Computed values

Compound; Space group; Theory; Remark; Mixing enthalpy with respect to P4/mmm Cu₂Co₂PtNi and P4/mmm Cu₂Co₂PtMn [meV per atom]
Co₄Cu₄MnNiPt₂; I4/mmm, No. 139; LDA; doubtful: it includes the strain energy of another functional's geometry; -32.08